First-principles data

Sr3SiSe (space group P3m1, trigonal) by DFT-PBE (remark: without LO-TO splitting) → top optical phonon 250 cm-1